First-principles data

The reaction SiH4(g) + NH2* → NH(SiH3)* + H2(g) (exchange with a surface group; the molecule's Si atom gives one of its own H atoms to the leaving group, and takes the surface's) at a surface Ga atom on otherwise bare GaN(10-10) (H bonded to a neighbouring N, A = 1.32 nm² per cell) was studied in rev-vdW-DF2//r2SCAN+rVV10 (remark: not checked against measurements; a higher saddle may lie on the way; the reference surface relaxed to a lower form; the saddle covers only a later part of the step; the surface rearranged as it relaxed), where its barrier height with respect to the start of the path equals 2.37 eV and its ETS − E(separated reactants) equals 0.36 eV.